Simulation summary

PBEsol predicts that rutile-type silicon dioxide (remark: doubtful) has a relative total energy (P6222 phase taken as zero) of 53.66 meV per atom.
r²SCAN gives GeO2 (germania) [I4_1/amd, tetragonal] (remark: doubtful: it includes the strain energy of another functional's geometry) a relative total energy (P6222 phase taken as zero) of -86.20 meV per atom.
TPSS predicts that WSi2 [Fm-3m] (remark: doubtful: it includes the strain energy of another functional's geometry) has a relative total energy (P6222 phase taken as zero) of 903.3 meV per atom.
PBE+D3 gives cassiterite (stannic oxide) a relative total energy (P6222 phase taken as zero) of -456.5 meV per atom.
MACE-MPA-0 (machine-learned potential) predicts that LuPO4 [P21/c] has a relative total energy (P6222 phase taken as zero) of 17.53 meV per atom.
rSCAN predicts that MoSi2 [P6/mmm] (remark: doubtful: it includes the strain energy of another functional's geometry) has a relative total energy (P6222 phase taken as zero) of 669.3 meV per atom.